First-principles data

crystal, space group, system, theory, remark, result
Ru(0001) surface with a 1/4 ML p(2×2) oxygen adlayer in hcp hollow sites, -, "surface Ru atom (bonded to 9 Ru, and to Cl of the adsorbate; 1.2 Å below the adsorbate-free surface's top heavy atom) beside reacted Cl2 (split into 2 × Cl (on Ru)), adsorbate coverage of 0.99 per nm²", r2SCAN on r2SCAN+rVV10 geometries, other products may be lower, "ground-state Bader charge of Ru 0.11 e; net Bader charge of the core-ionized ruthenium atom, core-hole charge included -0.18 e"
Ti₂AlN, "P6₃/mmc, hexagonal", "vacancy-mediated Ru diffusion, on the Al sublattice, in a pair with one Al vacancy", DFT (r2SCAN), -, q_Bader(Ru) at the transition state -2.04 e; magnetic moment of Ru at the transition state 0.0 Bohr magnetons; saddle-point relaxation volume -2.6 Å³; nearest ruthenium-titanium distance at the transition state 2.46 Å; nearest ruthenium-aluminum distance at the transition state 2.52 Å
TaN, "P6̄m2, hexagonal", Ru diffusing interstitially, DFT (r2SCAN), -, Bader charge of Ru in the lowest-energy configuration -0.63 e; magnetic moment of the ruthenium atom in the minimum-energy configuration 0.0 Bohr magnetons; ΔV_rel (ground state) 23.3 Å³; d_min(Ru-N) in the lowest-energy configuration 1.92 Å; d_min(Ru-Ta) in the lowest-energy configuration 2.30 Å
clean (110)-oriented RuAl surface, -, "surface Ru atom (bonded to H, 6 Al and 4 Ru, and to Ge of the adsorbate; 0.1 Å above the adsorbate-free surface's top heavy atom; one of 2 alike) beside reacted GeH4 (split into GeH2 (on Ru) and 2 × H (on Ru)), adsorbate coverage of 1.00 per nm²", r2SCAN on r2SCAN+rVV10 geometries, other products may be lower, "ground-state Bader charge of Ru -1.63 e; net Bader charge of the core-ionized ruthenium atom, core-hole charge included -1.52 e"
"Si(100)-(2×1) with every dimer capped by one OH and one H, the OH groups aligned on one side of the row", -, "Ru atom (in O3Ru; bonded to 3 O, and to Si of the surface) of reacted RuO4 (split into O2Ru (on Si) and 2 × O (on Si)), adsorbate coverage of 0.85 per nm²", r2SCAN on r2SCAN+rVV10 geometries, other products may be lower, ground-state Bader charge of Ru 0.26 e
interstitially incorporated Ru in amorphous Ru₇₂B₂₈, -, "atom relaxed after insertion at the largest voids, unweighted mean over sites", DFT (r2SCAN), a learned potential made the glass, Bader charge of Ru at rest 0.01 e; Bader atomic volume of Ru in the relaxed resting position 13.4 Å³; Ru magnetic moment at the energy minimum 0.0 Bohr magnetons; first-neighbour distance of the Ru atom at its local energy minimum 2.18 Å
TiAlN₂, "I4₁/amd, tetragonal", "Ru at an interstitial site, ordered alloy", DFT (r2SCAN), -, Bader charge on Ru -0.78 e; local magnetic moment on Ru 0.0 Bohr magnetons; defect relaxation volume 26.3 Å³; d_min(Ru-N) 1.94 Å; d_min(Ru-Al) 2.13 Å; d_min(Ru-Ti) 2.31 Å
single Ru atom on unsupported 1H-phase TaS₂ monolayer with one Ta atom removed, -, at the relaxed adatom position, rev-vdW-DF2, -, Bader charge of Ru 0.48 e; site-projected moment of Ru (Hirshfeld scheme) 0.00 Bohr magnetons; total spin moment M_tot 0 Bohr magnetons; shortest Ru–S interatomic distance 2.42 Å; shortest Ru–Ta interatomic distance 3.27 Å